Crystal	Symmetry	System	Functional	Mean interatomic distance between selenium and its 2 nearest neighbouring atoms [Å]
ordered CsAuTe0.5Se0.5	#38	1/1 superlattice	HSE06	2.437
Cs2AuCuSe2	C2/m	-	HSE06	2.370